Within GGA-PBEsol, Lu4BiSbS4 [P4/mmm, no. 123] is found to have a calculated electronic band gap of 0.00 eV.

In5Ga3As8 [Pmm2] (Pmm2 order with 38% unlike pairs) was studied in HSE06 hybrid DFT, where its calculated electronic band gap equals 0.56 eV.

Ca2IrBiO6 [P-1, no. 2] (keeping the Sr2IrBiO6 lattice) was studied in GGA-PBEsol, where its calculated electronic band gap equals 0.00 eV.

Sr2TeSeV4O16 [C2/m, no. 12] was studied in DD-r²SCANH, where its calculated electronic band gap equals 2.88 eV.

Within HSE06 hybrid DFT, NaLiZnTe2 [P3m1, no. 156] (+1.5% (0001) biaxial strain) is found to have a calculated electronic band gap of 1.67 eV.

Rb3TcO4 [I-42m] (-1% uniaxial strain along [100]) was studied in RS-DDH, where its calculated electronic band gap equals 3.37 eV.

Hf5Pb [Cmmm, no. 65] (keeping the Nb5Pb lattice) was studied in TM, where its calculated electronic band gap equals 0.00 eV.

Within HSE06+D3(BJ), 3R-Lu2CCl2 (ε_[1-100] = +1%, uniaxial) is found to have a calculated electronic band gap of 1.71 eV.